Si(110) surface with all other surface sites capped by H, reaction SiH3CH3(g) → SiH2CH3* + H* (dissociative adsorption) at two top atoms that surface each other across a trough (bare Si and bare Si), in-plane supercell area 1.25 nm²; HSE06-D3(BJ)//r2SCAN+rVV10 (remark: not checked against measurements); ΔE_ads before reaction (negative if bound) -0.40 eV; reaction energy with the separated reactants as the zero of energy, to the product -2.57 eV
Ag in place of one Ta atom 2.2 Å below the Ta(110) surface; rev-vdW-DF2; Ag height above the topmost atoms of the clean surface -2.32 Å; deviation of the silver atom from the regular lattice position 0.08 Å; nearest-neighbor Ag–Ta distance 2.86 Å; net charge on silver (Bader partitioning) -0.87 e; maximum displacement of the host atoms 0.07 Å
reaction of H2O2 with Al(OH)F(H2O)–OAl(OH)2(H2O) (model compound for Al2O3) in water that cleaves the Al–O linkage but not the reagent's O–O bond, 3 additional explicit waters, etchant concentration 1 mol/L, via initial coordination of the entering group to the metal; LC-ωPBE-D3(BJ)/SMD//B3LYP-D4 (remark: this method missed its lab check; the change with temperature is unreliable; the metal has fewer neighbors than in many solids, so may react far more easily than its film; the metal may hold too few waters; ωB97M-V's barriers on metals are below measured ones; forms with a further bridge, which can be much lower, were left out); base-10 logarithm of the per-bond Eyring rate in s⁻¹ at 80 °C and an etchant concentration of 1 mol L⁻¹ 6.5
TiN (100), bare, reaction Mo(NMe2)4 → C8H23MoN4* + H* (by C-H scission, on the surface's metal atoms; Mo(NMe2)4 = tetrakis(dimethylamido)molybdenum) at a full inhibitor layer of butanethiol (bound by BuSH → C4H9S* + ½ H2; 5.6 per nm²), in-plane cell area 1.78 nm²; optB88-vdW//r2SCAN+rVV10 (remark: not checked against measurements; from a constrained structure, not a true saddle; its electronic state is in doubt; the reference layer relaxed to a lower form); E_TS relative to the separated reactants 5.68 eV; E_a from the adsorbed state 6.49 eV; E_TS(inhibited) − E_TS(uninhibited), each at its best site 8.36 eV
monoclinic zirconium(IV) oxide (P21/c, #14), Pd incorporated on the Zr sublattice (Pd_Zr), charge -2, atom: Zr with 7 O at 1.96 to 2.30 Å, 4.1 Å from the defect; DFT-r2SCAN; net Bader charge on Zr in the ground state 2.63 e; change in Zr Bader charge relative to the perfect crystal -0.03 e
corundum-type gallium sesquioxide, Sn incorporated on the Ga sublattice (Sn_Ga), direction-averaged, q = +1, n_def = 1e20 cm⁻³, carrier-phonon scattering not included; HSE06 (partly with r2SCAN force constants) + T-matrix and Boltzmann transport (remark: the same calculation in r2SCAN missed its lab check on dopants that give free carriers; the defect's scattering is probably a little low); relative decrease in lattice thermal conductivity κ_L at room temperature 3.5 %; defect contribution to the thermal resistivity at room temperature 2.5 m K/kW
gaseous SiMe2(OSiMe3), name: dimethyl(trimethylsiloxo)silicon; CCSD(T)//ωB97X-D3(BJ) (remark: not checked against measurements); vertical IE 7.11 eV; first adiabatic ionization energy 5.80 eV; vertical electron affinity EA_v 0.40 eV; adiabatic electron affinity EA_ad 1.12 eV; vertical photodetachment energy of the anion 1.79 eV
gas-phase dissociative ionization e⁻ + FeCpH(CO)2 → FeH(CO)2⁺ + Cp + 2 e⁻; ωB97M-V//ωB97X-D3(BJ) (remark: not checked against measurements; a ground state's spin is unsure; a structure keeps a stray imaginary mode); thermochemical reaction threshold ΔE(0 K) 11.27 eV
acid dissociation equilibrium [Sn(OH)(H2O)5]³⁺ ⇌ [Sn(OH)2(H2O)4]²⁺ + H⁺ in water; ωB97M-V/SMD//B3LYP-D4 with 12 explicit outer waters plus a DLPNO-CCSD(T) correction found without them (remark: the same calculation in ωB97M-V/SMD missed its lab check; the method's mean absolute error on like measurements is 1.9 log units); ionisation constant pKa at 25 °C -2.6
gaseous Ti(vinyl)Cl2, name: dichloro(vinyl)titanium; ωB97M-V//ωB97X-D3(BJ) (remark: not checked against measurements); first adiabatic ionization energy 8.01 eV
gas-phase reaction HfF → Hf + F; CCSD(T)//PBE0-D3(BJ) (remark: not checked against measurements; spin-orbit coupling is treated only roughly); bond dissociation enthalpy at 298 K 658.3 kJ/mol
a-TiO2 with a surface OH coverage of 4.1 per nm², MoCl5 adsorbed on a full inhibitor layer of aniline (bound by aniline + OH* → C6H6N* + H2O; 2.7 per nm²), less one molecule per cell,, in-plane cell area 1.46 nm², pressure of the gas 10 Pa; transition-state theory on rev-vdW-DF2//r2SCAN+rVV10 (remark: not checked against measurements; one patch of a glass that a learned potential made; with estimated vibrations); log10 of the equilibrium fractional coverage by the intact molecule at 400 °C, ignoring reactions -3.5
the aqueous equilibrium [Bi(H2O)8]³⁺ ⇌ [Bi(OH)(H2O)5]²⁺ + 2 H2O + H⁺; ωB97M-V/SMD//B3LYP-D4 with no outer waters and a literature proton hydration energy (remark: this method missed its lab check; the method's mean absolute error on like measurements is 4.1 log units); ionisation constant pKa at 25 °C -4.0; standard free energy of reaction (ΔG°_r, 25 °C) -22.7 kJ/mol
ionization of [RuF3(H2O)3] in water to its conjugate base [RuF3(OH)(H2O)2]⁻ and H⁺; r2SCAN-D4/SMD//B3LYP-D4 with no outer waters and a literature proton hydration energy (remark: the same calculation in ωB97M-V/SMD missed its lab check; the method's mean absolute error on like measurements is 4.0 log units); ionisation constant pKa at 25 °C 6.2
Al0.25Ga0.75N grown pseudomorphically on GaN(0001), N atom (bonded to 1 Al at 1.86 Å and 3 Ga at 1.96 to 1.99 Å; 2.4 Å from the defect's centre; 4.1 Å into the Al0.25Ga0.75N from the interface at the N face (000-1) of GaN) at interstitial H (charge -1; 5.4 Å into the Al0.25Ga0.75N from the interface at the N face (000-1) of GaN) in a stack; r2SCAN ΔSCF on HSE06 geometries (remark: atoms' shifts narrowly missed their lab check; one small model of the interface; the alloy is an ordered stand-in; includes this model's interface dipole); N 1s binding energy shift referenced to the average in the interior of defect-free GaN -0.67 eV
CHCHC* dissociation into CHCC* and H* on the Si-terminated C49-TiSi2(021) surface (a < c < b); optB88-vdW//rev-vdW-DF2 (remark: not checked against measurements); surface reaction energy ΔE, each adsorbate in its own cell 0.44 eV